{"formula": "K2CaCl4", "sg": "C2/m", "case": "-1% biaxial strain in the (010) plane", "xc": "PBEsol", "ε(0)": 6.7}
{"formula": "tetragonal Li3Zn", "sg": "I4/mmm", "xc": "PET-OMAD-S (machine-learned potential)", "average volume per atom [A^3/atom]": 15.9}
{"formula": "Al2PSb", "sg": "Pmc21", "case": "+2.4% uniaxial strain along [001]", "xc": "PBEsol", "energy relative to the unstrained structure [meV per atom]": 5.310, "uniaxial stress (tension positive) [GPa]": 2.905}
{"formula": "monoclinic Ba6S5Te", "sg": "C2/m", "case": "shear strain of +2.25% between the [001] and [010] directions", "xc": "r²SCAN", "average distance from each atom to its closest neighbor [angstrom]": 3.177, "shortest S nearest-neighbour distance [angstrom]": 3.129, "maximum first-shell S–neighbour separation r_max [angstrom]": 3.319}